Simulation summary

| Formula | Symmetry | Case | Functional | Remark | Result |
|---|---|---|---|---|---|
| otherwise hydrogen-saturated 2×1 silicon (001) surface | - | band of the antisymmetric Si-H stretch of SiH3 bonded to Ge (2 modes per cell) at the reacting site after the step SiH3CH3(g) → SiH3* + CH3* (at neighbouring atoms of two dimers in one row (bare Ge and bare Ge)), 2.4 nm² per periodic cell | PBEsol | the product may have lower forms | mean internuclear distance r of the bonds taking part in the stretch 1.500 angstrom |
| ferroelectric LiNbO3 | R3c, no. 161 | phosphorus incorporated on the lithium sublattice (PLi) | HSE06 | a further charge may be stable | highest stable charge state 4 e; lowest stable charge state 0.00 e |
| CH3CNCH3* on Si-terminated IrSi(011) (setting with b < a < c) | - | - | rev-vdW-DF2 | this method missed its lab check | ΔEf (vs. CH4(g), NH3(g), H2(g)) 1.76 eV |
| the gas-phase ion-pair formation e⁻ + SF4Br → SF4⁺ + Br⁻ + e⁻ | - | - | CCSD(T)//ωB97X-D3(BJ) | not checked against measurements; a species has a lower, rearranged form; the neutral has a lower form | 0 K thermochemical limit for the reaction 7.65 eV |
| amorphous InGaO_x (In/Ga = 3/1) | - | O atom (bonded to 3 Ga; 2.64 Å from the defect) at an O vacancy holding two H (charge 0; as two H on metals; the missing O was bonded to 1 In and 2 Ga; nearest metals Ga at 1.8 Å, In at 2.2 Å, Ga at 2.5 Å, Ga at 2.9 Å and Ga at 3.5 Å) | r2SCAN | not checked against measurements; a learned potential made the glass; with the core hole its sign may differ | O 1s binding energy shift in the initial-state approximation, relative to the O mean in the pristine film 0.00 eV; initial-state O 1s core-level shift (CLS) from the same atom's binding energy in the pristine structure -0.31 eV |
| pristine α-Al2O3(0001) | - | Cl atom (in BCl2; bonded to B, and to Al of the surface; one of 2 alike) of reacted BCl3 (split into BCl2 (on Al and O) and Cl (on Al)), 0.73 nm⁻² coverage | r2SCAN on r2SCAN+rVV10 geometries | other products may be lower | ground-state QTAIM charge of Cl -0.72 e; Cl Bader charge (core-hole state, incl. hole charge) 0.01 e; increase in the adsorbate's Bader electron population with the core hole (an overestimate of the charge transfer) 0.20; initial-state ΔBE(Cl 2p3/2) range across like atoms (max − min) 0.22 eV |
| complex formed between HfI4 and Si(CH3)(OSiH3)3 in the gas phase before they react to yield Hf(CH3)I3 and SiI(OSiH3)3 | - | singlet; second reactant: a molecular model of a methyl; surface modeled: a low-k organosilicate | PBE0-D3(BJ)//ωB97X-D3(BJ) | not checked against measurements | enthalpy relative to the separated reactants at 298 K -32.8 kJ mol⁻¹ |
| OH/H-terminated Ge(100)-(2×1) (one of each per dimer, all OH on the same side of the dimer row) | - | band of the Hf-N stretch of N bonded to two C and Hf (mixed with the rock of CH3 bonded to N; skeletal bend at N bonded to two C and Hf; the 2nd highest in wavenumber of 3 such; one mode per cell) at the reacting site after the step O-H* + Hf(NEtMe)4 → O-Hf(NEtMe)3* + HNEtMe, 1.3 nm² per periodic cell | r2SCAN+rVV10 | not checked against measurements; this method's intensities are noisy on Si and Ge, and weak ones by twofold or more; the product may have lower forms | out-of-plane IR intensity per cell 0.0 km/mol |
| Al-terminated θ-CuAl2(110) / 4 atomic planes of hcp Ti(0001) / Al-terminated θ-CuAl2(110) junction | - | bottom-to-top order, commensurate at 1:3:1 surface unit cells, ≤3.7% strain, close-packed directions aligned | r2SCAN + Landauer transport | this method missed its lab check on sharp joins of pure metals; an idealized interface; may not be converged | AR_↑ 13.4 fΩ m²; specific resistance, ↓ spin channel only 11.3 fΩ m² |
| gallium–tantalum neutral-atom pair in isolation | - | lowest state identified, atoms colliding head-on, vs. initial relative kinetic energy | scalar-relativistic PBE0 | not checked against measurements; lacks spin-orbit coupling, which matters here | minimum internuclear distance at a collision energy of 1 eV 1.976 angstrom; minimum internuclear distance at a collision energy of 3 eV 1.853 angstrom; minimum internuclear distance at a collision energy of 10 eV 1.631 angstrom; minimum internuclear distance at a collision energy of 30 eV 1.386 angstrom; minimum internuclear distance at a collision energy of 100 eV 1.113 angstrom |
| the reaction Ti(CH3CH(CH3)O)* + H* → Ti* + CH3CH(CH3)OH* on Al-terminated γ-TiAl(110) | - | - | r2SCAN+rVV10//rev-vdW-DF2 | the same calculation in rev-vdW-DF2 missed its lab check; the energy of spin polarization is rev-vdW-DF2's; the saddle is only one stage's, and another may be higher; DFT didn't follow the whole path; the slab's lower magnetic state isn't used | reaction barrier referenced to the separately adsorbed reactants 2.44 eV |
| amorphous phase of In-Ga-Zn-O with 2:1:1 cation stoichiometry | - | O atom (bonded to 2 In, 1 Ga and 1 Zn; 3.21 Å from the defect) at an O vacancy holding one H (charge -1; as H on metal; the missing O was bonded to 1 In and 2 Ga; nearest metals Ga at 1.8 Å, In at 2.1 Å, Ga at 2.7 Å, In at 3.2 Å and Zn at 3.3 Å) | LAK on r2SCAN geometries | such values missed their lab check; a learned potential made the glass; it may ionize in a larger cell; metals trap two of the electrons, and in HSE06 such forms are almost never as stable as charge +1; includes a lasting rearrangement of the glass | nuclear quadrupole coupling constant C_Q of ¹⁷O -2.35 MHz |
| interstitial Mo atom in amorphous hydrogenated silicon nitride, a-SiN:H, containing 20 at.% H | - | charge state q = +3, lowest-energy site per supercell, averaged over supercells | r2SCAN | this method missed its lab check; the glass is a bond-switching model; the guest binds to a flaw of the glass in some cells | nearest-neighbour distance from Mo 2.04 angstrom |
| Sc-doped m-Hf0.5Zr0.5O2 (P21/c), 18.8 cat% Sc, with 4.69% compensating O vacancies | - | σ = 0, single SQS configuration, Hf13Zr13Sc6O61 | r2SCAN+rVV10 | not checked against measurements | tr(ε∞)/3 4.59 |
| low-density a-InGaZnO4 model with ρ = 4.75 g·cm⁻³ | - | O atom (bonded to 1 In and 2 Ga at 1.83 to 2.16 Å), quenched structure 3, no defects | LAK on r2SCAN geometries | such values missed their lab check; a learned potential made the glass | nuclear quadrupole coupling constant C_Q of ¹⁷O 5.48 MHz |
| methylated a-SiO2 representing SiOCH, with surface densities of 2.8 nm⁻² for Si-CH3 and 1.4 nm⁻² for OH | - | reaction tBuCOOH → O2CtBu* + H* (by O-H scission, opening one of the surface's Si-O bonds; tBuCOOH = pivalic acid), surface cell area 1.45 nm², p = 10 Pa | transition-state theory on ωB97M-V//r2SCAN+rVV10 | r2SCAN+rVV10 missed its lab check on sticking probabilities; one patch of a glass that a learned potential made; the slab may have a lower form; with estimated vibrations | log10 of the forward rate constant from the adsorbed state (s⁻¹) at 250 °C 0.8 |
| α-AlF3 | R-3c, no. 167 | interstitial carbon (C_i) | r2SCAN | the spin is unsure; a lower state may be missing | no. of unpaired e⁻ (charge +2) 0.0; no. of unpaired e⁻ (charge +1) 1; no. of unpaired e⁻ (charge 0) 0.0; no. of unpaired e⁻ (charge -1) 1; no. of unpaired e⁻ (charge -2) 0.0; local magnetic moment on the C atom in charge state +1, within its PAW sphere 0.41 μB |
| the aqueous cleavage of the Ti-O bond of Ti(OH)2F-OTi(OH)3 (a cluster model of TiO2) by H3PO4 | - | 3 further explicit waters, etchant at 1 mol/L, a path on which the metal first binds the new group | LC-ωPBE-D3(BJ)/SMD//B3LYP-D4 | this method missed its lab check; the change with temperature is unreliable; rough, as its top isn't a saddle; the metal has fewer neighbors than in many solids, so may react far more easily than its film; the metal may hold too few waters; ωB97M-V's barriers on metals are below measured ones; forms with a further bridge, which can be much lower, were left out | log10(k_Eyring/s⁻¹) per bond at 80 °C with 1 mol/L etchant 5.4; log10(k_Eyring/s⁻¹) per bond at 160 °C with 1 mol/L etchant 6.8 |
| Ba1 Sb2 | P21/m, no. 11 | r²SCAN geometry, b < a < c setting | PBEsol + Boltzmann transport with a constant mean free path | not checked against measurements; without dispersion, so weakly bound layers or chains may lie too far apart | three-axis-averaged transverse orbital Δρ/ρ(0) at Bℓ = 100 T nm (ℓ the mean free path) 4.4 %; three-axis-averaged transverse orbital Δρ/ρ(0) at Bℓ = 1000 T nm (ℓ the mean free path) 120 %; three-axis-averaged longitudinal orbital magnetoresistance at Bλ = 100 T·nm 1.5 %; three-axis-averaged longitudinal orbital magnetoresistance at Bλ = 1000 T·nm 18 % |
| amorphous SiO2 capped with amorphous HfO2 | - | model's 56 O atoms bonded to two Si in the amorphous SiO2 in a stack | PBEsol on HSE06 geometries | atoms' shifts narrowly missed their lab check; one small model of the interface; includes this model's interface dipole | average O 1s binding-energy shift in the initial-state approximation, referenced to the mean of the oxygen atoms inside the amorphous HfO2 0.09 eV; min. initial-state O 1s CLS (vs. a-HfO2 interior average) -0.28 eV; highest initial-state O 1s CLS from the average line in the interior of the amorphous HfO2 0.58 eV |
| gas-phase reaction [BCl2(OiPr)]2 → 2 BCl2(OiPr) | - | - | CCSD(T)//PBE0-D3(BJ) | not checked against measurements | enthalpy change of dissociation at 298 K 44.1 kJ mol⁻¹ |
| monoclinic ZrO2 | P21/c | interstitial H next to interstitial O, charge 0, spin 1/2, about C1 symmetry, nucleus: Zr with 8 O at 2.10 to 2.40 Å, 2.21 Å from the atom with the most spin | r2SCAN on HSE06 geometries | this charge is never the stable one; the sign means little, as η is near 1 | ⁹¹Zr quadrupole coupling constant CQ -32.8 MHz |
| dissociation of MoF2Cl3 into MoFCl3 and F in the gas phase | - | - | PBE0-D3(BJ)//ωB97X-D3(BJ) | not checked against measurements | bond dissociation energy D_0 3.43 eV |
| a single Ir adatom on Ir(111) under 1.5% of biaxial tension | - | - | r2SCAN+rVV10 | not checked against measurements | Ed (hopping, easiest direction) 0.474 eV |
| dissociative attachment of a free electron to InClI2 (gas phase, products InClI⁻ and I) | - | - | PBE0-D3(BJ)//ωB97X-D3(BJ) | not checked against measurements | 0 K thermochemical limit for the reaction -0.64 eV |
| bare TiN(100) surface | - | inhibitor layer of 1,2,4-triazole (bound by triazole → C2H2N3* + ½ H2), in-plane cell area 1.78 nm² | rev-vdW-DF2//r2SCAN+rVV10 | r2SCAN+rVV10 missed its lab check on layers' densities and losses | saturation uptake per unit area, until sites run out or further molecules gain over 1.2 eV less than the first 5.6 molecules per nm² |
| organosilicate glass (SiCOH) with two methyl groups to three Si (modelled as Si27C18O45H54) | - | one HCl molecule | transition-state theory on r2SCAN on r2SCAN+rVV10 geometries | not checked against measurements; the glass is a bond-switching model; uncertain by an order of magnitude or more; a real film may be far more permeable; in some cells one of the path's saddles is unconfirmed, so the barrier may be too low, or a lower path may be missing, or the top is approximate, as no saddle converged, or what the saddle joins is unconfirmed | log10 permeability in mol/(m s Pa) at 200 °C (dilute-gas limit, median of 5 cells) -17.8; log10 permeability in mol/(m s Pa) at 400 °C (dilute-gas limit, median of 5 cells) -16.7 |
| splitting of gaseous IrH⁻ into a neutral iridium atom and a singly charged hydrogen anion | - | - | ωB97M-V//ωB97X-D3(BJ) | not checked against measurements; includes a large, rough spin-orbit shift | reaction energy for dissociation at 0 K 3.40 eV |
| aqueous conversion of [LaF3(H2O)5] (square antiprismatic, singlet) to [LaF3(H2O)5] (dodecahedral, singlet) | - | - | ωB97M-V/SMD//B3LYP-D4 with 12 explicit outer waters and a learned potential's vibrations | not checked against measurements; unsure by about 10 kJ/mol | standard free energy change ΔG° at 25 °C 8.0 kJ mol⁻¹ |
| amorphous phase of In-Ga-Zn-O with 4:1:1 cation stoichiometry | - | O atom (bonded to 3 In and 1 Zn; 3.98 Å from the defect) at an O vacancy (charge +2; the missing O was bonded to 3 In and 1 Ga; nearest metals Ga at 1.6 Å, In at 2.1 Å, In at 2.5 Å, In at 2.8 Å and In at 3.3 Å) | r2SCAN | such values missed their lab check; a learned potential made the glass | nuclear quadrupole coupling constant C_Q of ¹⁷O 2.28 MHz; quadrupolar asymmetry parameter ηQ 0.88 |
| amorphous phase of In-Ga-Zn-O with 2:2:1 cation stoichiometry | - | O atom (bonded to 2 In and 1 Ga at 1.81 to 2.13 Å) (the higher in coupling of 2 such), quenched structure 3, no defects | r2SCAN | such values missed their lab check; a learned potential made the glass | nuclear quadrupole coupling constant C_Q of ¹⁷O 5.75 MHz; quadrupolar asymmetry parameter ηQ 0.30 |
| thulium-doped HfO2 in the polar Pca2_1 phase, Tm on 12.5% of cation sites with compensating V_O on 3.12% of O sites | - | σ = 0, single SQS configuration, Hf28Tm4O62 | r2SCAN+rVV10 | - | effective coordination number around Tm 6.8; average length of bonds to Tm 2.268 angstrom; effective coordination number around Hf 6.5; average length of bonds to Hf 2.124 angstrom; effective coordination number around O 3.4; average length of bonds to O 2.135 angstrom |